Simulation summary

MnVF6 (R-3) | PET-OMat-S (machine-learned potential) (remark: without LO-TO splitting) | top optical phonon 575 cm-1
Co2AlSi (Fm-3m), +1.6% biaxial strain parallel to (110) | TPSS | density of states within about 0.2 eV of the Fermi level 0.287 states/eV per atom | mean Fermi velocity 6.175 10⁵ m/s | spin polarisation near the Fermi level 61.76 % | largest spin moment on one atom 0.633 μB
Zr2N2Se (P63/mmc), +1% biaxial strain parallel to (0001) | PET-OMAD-S+D3(BJ) (machine-learned potential) (remark: without LO-TO splitting) | top optical phonon 642 cm-1
Rb2CsNbO4 (I-42m) | RS-DDH | calculated smallest direct gap 6.670 eV
MgCd6Se6Te (R3m) | PBEsol | bulk modulus 49 GPa
Rb2MnI4 (I4/mmm), -1.5% biaxial strain parallel to (001) | LDA | net moment 0.0 μB/atom
Ca2AsPS6 (R3) | HSE06+D3(BJ) | volume 23 Å³/atom
Zn5S3SeTe (R3m), +3% biaxial strain in the (10-10) plane | PET-OMat-S (machine-learned potential) (remark: without LO-TO splitting) | top optical phonon 299 cm-1
ordered Ba0.75Ca0.25 (Fm-3m), cell parameters taken from Ba3Sr | r2SCAN (remark: doubtful) | phonon-limited resistivity at 300 K 114 μΩ cm
CdGaAsS (R3m) | r2SCAN | elastic Debye temperature 286.9 K
CuAgZnSiSTe3 (P1) | MACE-MPA-0 (machine-learned potential) | lowest optical phonon at the zone centre (negative if imaginary) 44.88 cm⁻¹
chalcopyrite AgGaSe2 (I-42d) | MACE-MPA-0 (machine-learned potential) | lowest optical phonon at the zone centre (negative if imaginary) 26.84 cm⁻¹
CsTlO2 (R-3m), -2.25% biaxial strain parallel to (0001) | r2SCAN | energy relative to the unstrained cell 11.11 meV/atom | mean in-plane stress, positive in tension -4.491 GPa
HgMgSe2 (Pmc21) | r2SCAN | volume 28 Å³/atom
YPd (Cmcm), +1.2% axial strain in the [010] direction | MEAM (force field) | lowest optical phonon at the zone centre (negative if imaginary) 19.86 cm⁻¹
Mg3GeTe4 (I-42m) | DD-r2SCANH | calculated smallest direct gap 2.580 eV